With SOGGA, we obtain for SrAl2Te4 (#66) a calculated largest eigenvalue gap in the neighborhood of the Fermi level of 1.295 eV and a calculated HOMO-LUMO gap of 1.295 eV. With DFT-LDA, we obtain for a (001) slab of MgPd2As (ca. 8 Å thick, in the ordered crystal's own setting, outermost Mg sites occupied by In) a WF of 4.93 eV. With MACE-MPA-0 (machine-learned potential), we obtain for the point defect Ru_Ta in 1T-tantalum disulfide (sublattice concentration 1/9) (remark: doubtful: it includes the strain energy of another functional's geometry) a substitution energy E_sub of 1.21 eV. Calculations on Te substituting for Bi in Cs2Sr2AsBi (P4mm) (1 in 4) with MACE-MPA-0+D3(BJ) (machine-learned potential) yield a substitution energy E_sub of -0.89 eV. With r2SCAN+rVV10, we obtain for the point defect Co_Fe in monoclinic ferric arsenate (#14) (sublattice concentration 1/8) (remark: not the ground state) a net μ_spin per cell of 39 μ_B and a highest spin magnetic moment among all atomic sites of 3.972 μ_B. Calculations on the (100) surface plane of CoAg3Cu2 (#12) (12.3 Å thick film) with PET-OMat-S (machine-learned potential) yield a surface energy γ of 1.07 J m-2. Calculations on the (11-20) surface plane of Rh3Cu (#166) (6.7 Å thick film) with DFT-LDA yield a WF of 4.75 eV. Calculations on the point defect Si_Ge in NaGaGeS4 (#82) (sublattice concentration 1/4) with WC (remark: doubtful: it includes the strain energy of another functional's geometry) yield a substitution energy E_sub of -1.01 eV. With DFT (r2SCAN), we obtain for the point defect Cl_Se in Sc2CuSe4 (#141) (sublattice concentration 1/16) a substitution energy E_sub of -1.61 eV. With MACE-MPA-0 (machine-learned potential), we obtain for Sn3SiO8 (#21) a ΔHf of -1.93 eV per atom. With hybrid DFT (HSE06), we obtain for Na2AgPO4 (#121) a calculated largest eigenvalue gap in the neighborhood of the Fermi level of 3.392 eV and a calculated HOMO-LUMO gap of 3.392 eV. With DFT (r2SCAN), we obtain for the neutral point defect V_Al (next to 4 P) in Al5NP4 (#82) (30-atom supercell) (remark: doubtful) a calculated largest eigenvalue gap in the neighborhood of the Fermi level of 0.828 eV.